Calculated properties

Task: estimate the r2SCAN meta-GGA result for SrAgScF6 (P-31c).
Answer: bulk modulus 57 GPa

Q: What does r2SCAN+rVV10 give for Cs2CeI6 (Fm-3m)?
A: The shortest Ce–I distance is 3.01 Å and the shortest Cs–I distance is 4.18 Å.